{"compound": "monoclinic Al7BN8", "space_group": "Cm", "system": "titanium-on-aluminum substitution, chemically ordered alloy, 4b site, 4 N neighbors, mean bond length 1.90 Å", "method": "G0W0 from r2SCAN + r2SCAN relaxation energies", "remark": "less sure for a partly filled d or f shell; the host's gap may be too narrow; not converged with the cell's size; not checked against measurements", "(+/0) CTL above the VBM [eV]": 3.63, "(0/-) CTL above the VBM [eV]": 4.67}
{"compound": "oxygen interstitial defect in amorphous In-Ga-Zn oxide of metal composition In:Ga:Zn = 3:2:1", "system": "at a site where it rests at charge 0 as a peroxide ion, with O bonded to Ga at 1.89 Å, Ga at 2.06 Å, and O bonded to Ga at 2.08 Å, In at 2.15 Å, In at 2.34 Å", "method": "r2SCAN meta-GGA", "remark": "a learned potential made the glass; not checked against measurements, and a related check on crystals missed; one site in one model", "(0/2-) CTL above the VBM [eV]": 0.97}
{"compound": "4H-silicon carbide", "space_group": "P63mc", "system": "iron interstitial, total magnetization (μB): 2 for q = +2, 3 for q = +1, metastable minimum for q = +2", "method": "HISS", "remark": "a lower electronic state was found; this method missed its lab check", "(2+/+) CTL above the VBM [eV]": 0.50, "(2+/+) CTL below the CBM [eV]": 3.18}
{"compound": "gold adatom on free-standing monolayer hexagonal BN", "method": "dielectric-dependent range-separated hybrid r2SCAN", "remark": "such values missed their lab check", "(+/0) CTL above the VBM [eV]": 1.53, "CTL (+1/0) w.r.t. vacuum [eV]": -6.32, "(0/-) CTL above the VBM [eV]": 4.89, "CTL (0/-1) w.r.t. vacuum [eV]": -2.96}
{"compound": "single tin atom adsorbed on a suspended GaS monolayer", "method": "HSE06 hybrid DFT", "remark": "such values missed their lab check", "(2+/+) CTL above the VBM [eV]": 0.38, "(2+/+) CTL below the CBM [eV]": 2.86, "CTL (+2/+1) w.r.t. vacuum [eV]": -6.40, "(+/0) CTL above the VBM [eV]": 1.91, "(+/0) CTL below the CBM [eV]": 1.32, "CTL (+1/0) w.r.t. vacuum [eV]": -4.86}
{"compound": "diamond cubic Si", "space_group": "Fd-3m", "system": "Fe on Si's site, net spin 4 μB at charge 0 and 5 μB at charge -1", "method": "DD-r2SCAN", "remark": "the spin is unsure", "(0/-) CTL above the VBM [eV]": 0.44, "(0/-) CTL below the CBM [eV]": 0.71}
{"compound": "sapphire (alumina)", "system": "carbon-on-aluminum substitution next to a fluorine-on-oxygen substitution, ground-state configuration in each charge state", "method": "HSE06 hybrid DFT", "remark": "not checked against measurements", "(+/0) CTL above the VBM [eV]": 4.73, "pressure coefficient of ε(+1/0) − EV [meV/GPa]": 6, "linear pressure coefficient of E_CBM − ε(+1/0) [meV/GPa]": 46}
{"compound": "Cr substituting for Mo in free-standing monolayer 2H-MoTe2", "method": "rev-vdW-DF2", "remark": "its spin or shape changed in this method; such values missed their lab check", "(0/-) CTL above the VBM [eV]": 1.08, "(0/-) CTL below the CBM [eV]": 0.03, "CTL (0/-1) w.r.t. vacuum [eV]": -4.00, "(-/2-) CTL above the VBM [eV]": 1.79, "(-/2-) CTL below the CBM [eV]": -0.69, "CTL (-1/-2) w.r.t. vacuum [eV]": -3.29}
{"compound": "beta-Si3N4", "space_group": "P63/m", "system": "Tc on Si's site, in its lowest form at each charge", "method": "DD-r2SCAN", "remark": "not checked against measurements", "(+/0) CTL above the VBM [eV]": 2.25, "pressure coefficient of ε(+1/0) − EV [meV/GPa]": 6, "linear pressure coefficient of E_CBM − ε(+1/0) [meV/GPa]": 8}
{"compound": "2H-aluminum nitride", "system": "beryllium-on-aluminum substitution next to an aluminum-site vacancy, total magnetic moment 2 μB for q = +2 and 1 μB for q = +1", "method": "DD-r2SCAN", "remark": "the same atoms are lower as another defect", "(2+/+) CTL above the VBM [eV]": 1.42, "(2+/+) CTL below the CBM [eV]": 5.22}
{"compound": "an adatom of Ti on the S face on free-standing monolayer MoSSe (Janus 2H)", "method": "r2SCAN+rVV10 with spin–orbit coupling", "remark": "such values missed their lab check", "(2+/+) CTL above the VBM [eV]": 0.15, "(2+/+) CTL below the CBM [eV]": 1.45, "CTL (+2/+1) w.r.t. vacuum [eV]": -5.67, "(+/0) CTL above the VBM [eV]": 0.61, "(+/0) CTL below the CBM [eV]": 0.99, "CTL (+1/0) w.r.t. vacuum [eV]": -5.20}
{"compound": "tetragonal ordered Ge0.25Si0.75", "space_group": "P-4m2", "system": "platinum-on-germanium substitution, ordered phase of the alloy", "method": "G0W0 from r2SCAN + r2SCAN relaxation energies", "remark": "spin-orbit coupling matters here, and is left out; less sure for a partly filled d or f shell; a charge may not be stable; not converged with the cell's size; not checked against measurements", "(0/-) CTL above the VBM [eV]": 0.90}
{"compound": "germanium-I", "system": "bismuth–vacancy pair (E center), total magnetic moment 1 μB for q = -2 and 0 μB for q = -3", "method": "HISS", "remark": "this method missed its lab check", "(2-/3-) CTL above the VBM [eV]": 0.74, "(2-/3-) CTL below the CBM [eV]": 0.32}
{"compound": "bixbyite In2O3", "space_group": "Ia-3", "system": "interstitial Ni", "method": "r2SCAN with HSE06 band edges", "remark": "a lower state may be missing; less sure for a partly filled d or f shell; a charge may not be stable; an unsure finite-size correction; the carriers may be the host's own; the host's gap may be too narrow", "(4+/3+) CTL above the VBM [eV]": 0.18, "(4+/3+) CTL below the CBM [eV]": 2.42, "(3+/2+) CTL above the VBM [eV]": 0.22, "(3+/2+) CTL below the CBM [eV]": 2.39}
{"compound": "an adatom of H on free-standing monolayer SnO", "method": "HSE06 hybrid DFT", "remark": "such values missed their lab check", "(+/-) CTL above the VBM [eV]": 2.15, "(+/-) CTL below the CBM [eV]": 1.84, "CTL (+1/-1) w.r.t. vacuum [eV]": -3.95}
{"compound": "zinc-blende cadmium sulfide", "space_group": "F-43m", "system": "tantalum interstitial", "method": "HSE06 hybrid DFT", "remark": "a lower state may be missing; spin-orbit coupling matters here, and is left out; less sure for a partly filled d or f shell; this method missed its lab check", "(4+/2+) CTL above the VBM [eV]": 1.20, "(4+/2+) CTL below the CBM [eV]": 0.90, "(2+/+) CTL above the VBM [eV]": 1.84, "(2+/+) CTL below the CBM [eV]": 0.26}
{"compound": "monoclinic ordered Ga0.125Al0.875N", "space_group": "Cm", "system": "molybdenum-on-gallium substitution, ordered phase of the alloy", "method": "r2SCAN with HSE06 band edges", "remark": "less sure for a partly filled d or f shell; the host's gap may be too narrow", "(2+/+) CTL above the VBM [eV]": 1.74, "(2+/+) CTL below the CBM [eV]": 3.49, "(+/0) CTL above the VBM [eV]": 3.91, "(+/0) CTL below the CBM [eV]": 1.32, "(0/-) CTL above the VBM [eV]": 4.31, "(0/-) CTL below the CBM [eV]": 0.92}
{"compound": "monoclinic ZrO2", "space_group": "P21/c", "system": "S on O's site, on the 4e site with 3 Zr + 1 O neighbours at a mean 2.21 Å", "method": "G0W0 from r2SCAN + r2SCAN relaxation energies", "remark": "an unsure finite-size correction; the host's gap may be too narrow; not converged with the cell's size; not checked against measurements", "(6+/4+) CTL above the VBM [eV]": 1.20, "(4+/2+) CTL above the VBM [eV]": 1.47}
{"compound": "Ti on Mo's site beside an adatom of H in free-standing monolayer 2H-MoSe2", "method": "rev-vdW-DF2", "remark": "the same atoms are lower as another defect; such values missed their lab check", "(0/-) CTL above the VBM [eV]": 0.51, "(0/-) CTL below the CBM [eV]": 0.98, "CTL (0/-1) w.r.t. vacuum [eV]": -5.02}
{"compound": "NH2 on Se's site in free-standing monolayer 2H-WSe2", "method": "HSE06 hybrid DFT", "remark": "such values missed their lab check", "(+/0) CTL above the VBM [eV]": 1.21, "(+/0) CTL below the CBM [eV]": 0.86, "CTL (+1/0) w.r.t. vacuum [eV]": -4.26}
{"compound": "cubic diamond (carbon)", "system": "arsenic-vacancy complex, ground-state configuration in each charge state", "method": "DD-r2SCAN", "(+/0) CTL above the VBM [eV]": 0.68, "pressure coefficient of ε(+1/0) − EV [meV/GPa]": -2, "linear pressure coefficient of E_CBM − ε(+1/0) [meV/GPa]": 7}
{"compound": "interstitial Ga solute atom in organically modified silicate glass (SiCOH) with two methyl groups to every three Si", "system": "mean of per-cell minimum-energy sites", "method": "DD-PBE0 on r2SCAN geometries", "remark": "not checked against measurements; the glass is a bond-switching model", "(2+/+) CTL above the VBM [eV]": 2.01, "(+/0) CTL above the VBM [eV]": 6.74}
{"compound": "cubic zinc selenide", "system": "sodium-on-zinc substitution", "method": "HSE06 hybrid DFT", "remark": "may be too deep; the host's gap may be too narrow; not checked against measurements", "(0/-) CTL above the VBM [eV]": 0.31, "(0/-) CTL below the CBM [eV]": 2.11, "measured": "ZnSe (F-43m): defect level above the valence band 124 meV (for Na, acceptor, cation site), defect level above the valence band 126 meV (for Na, acceptor)"}
{"compound": "cubic MgO (magnesium oxide)", "space_group": "Fm-3m", "system": "chromium interstitial", "method": "DD-RSH-CAM", "remark": "a lower state may be missing; less sure for a partly filled d or f shell; the host's gap may be too wide; the guest may have taken a host atom's site; this method missed its lab check", "(3+/2+) CTL above the VBM [eV]": 3.95, "(3+/2+) CTL below the CBM [eV]": 4.57}